Computed values

| formula | symmetry | system | method | remark | calculated smallest direct gap [eV] |
|---|---|---|---|---|---|
| W2MoSi6 | C222 | -3.6% biaxial strain in the (010) plane | HSEsol | doubtful: the gap is so narrow that the bands may be crossed or inverted | 0.725 |